{"compound": "RuCuSn", "space_group": "P4/nmm", "method": "DFT (r2SCAN)", "remark": "without LO-TO splitting", "top zone-centre optical mode [cm⁻¹]": 213}
{"compound": "Rh2PtNiAl4", "space_group": "R-3m", "system": "under +3% shear between [1-100] and [0001]", "method": "DFT (PBEsol)", "remark": "without LO-TO splitting", "top zone-centre optical mode [cm⁻¹]": 342}
{"compound": "ordered Mg0.5Zn0.5Se0.25Te0.75", "space_group": "P-4m2", "system": "constrained to the Cd2Zn2SeTe3 lattice", "method": "DFT (PBEsol)", "remark": "without LO-TO splitting", "top zone-centre optical mode [cm⁻¹]": 302}
{"compound": "ZrPt2SSe5", "space_group": "P3m1", "system": "+2.25% uniaxial strain along [0001], other dimensions held", "method": "GFN1-xTB (tight binding)", "remark": "doubtful: it relaxed to a cell whose proportions differ from the given one's by over 8%; without LO-TO splitting", "top zone-centre optical mode [cm⁻¹]": 258}
{"compound": "MoIn4", "space_group": "Im-3m", "method": "DFT (PBEsol)", "remark": "without LO-TO splitting", "top zone-centre optical mode [cm⁻¹]": 243}
{"compound": "LiBiTe2", "space_group": "R-3m", "method": "DFT (LDA)", "remark": "without LO-TO splitting", "top zone-centre optical mode [cm⁻¹]": 207}
{"compound": "BaPtSn3", "space_group": "I4mm", "method": "MACE-MPA-0 (machine-learned potential)", "remark": "without LO-TO splitting", "top zone-centre optical mode [cm⁻¹]": 166}
{"compound": "NiAuAgIn2", "space_group": "P3m1", "method": "DFT (r2SCAN)", "remark": "without LO-TO splitting", "top zone-centre optical mode [cm⁻¹]": 194}